Simulation summary

Within r2SCAN, Ca at a Σ = 7 (321)[-111] symmetric tilt boundary in BCC Mo (Mo substitutional site, 1.8 Å off the boundary plane, 1 solute/0.93 nm²) (remark: this method missed its lab check) is found to have a segregation energy from a substitutional site in bulk Mo (negative if bound) of -0.10 eV.

nickel at the coincidence-lattice interface between the (110) face of Mo and the (001) face of TiN (one impurity atom per 0.84 nm², near-coincidence match of 12:10 surface cells, in-plane rotation 26.2°, misfit accommodated by straining TiN -1.9% and -4.1%) was studied in PBEsol (remark: not checked against measurements; an idealized interface, with no sites tried inside the TiN), where its segregation energy from a substitutional site in bulk Mo (negative if bound) (most stable site) equals -1.81 eV.